Within DFT-r2SCAN, KAu3GeS4 [#19] is found to have a volume of 26 Å³ per atom.